First-principles data

Formula; Method; Remark; Electron thermal conductivity ke at 300 K (WF law) [W/m·K]; Debye sound velocity [km s⁻¹]; Maximum sound velocity over all directions [km s⁻¹]; Slowest speed of sound in any crystal direction [km s⁻¹]; Polycrystalline specific acoustic impedance ρv_L [MRayl]; Cahill–Watson–Pohl κL,min at T = 300 K [W/m·K]
rock-salt ThC; DFT (r2SCAN); metallic, and in good metals electrons carry most of the heat; 14.00; 3.03; 4.91; 2.55; 50.6; 0.73